Ge2 Hf1 Mn2 Rh2 Zr1 in P4̄m2, tetragonal was studied in LC-ωPBE (remark: doubtful: it includes the strain energy of another functional's geometry), where its enthalpy of mixing ΔH_mix from the F4̄3m end members ZrMnRhGe and HfMnRhGe equals -0.445 meV/atom.
Within r2SCAN+SOC, the (110) surface of CaAuGa in C2/m (7.8 Å film) is found to have an average DOS within approximately ±0.2 eV of the Fermi level of 0.642 states/eV per atom.